Simulation summary

| formula | system | theory | remark | interaction energy (0.7 Å apart) [eV] | interaction energy (0.8 Å apart) [eV] | interaction energy (0.9 Å apart) [eV] | interaction energy (1 Å apart) [eV] | interaction energy (1.1 Å apart) [eV] | interaction energy (1.2 Å apart) [eV] |
|---|---|---|---|---|---|---|---|---|---|
| an isolated pair of neutral Cr and Cs atoms | lowest electronic state found, relative to the separate atoms | scalar-relativistic LDA | not checked against measurements | 642.8 | 402.2 | 259.1 | 166.0 | 107.8 | 72.20 |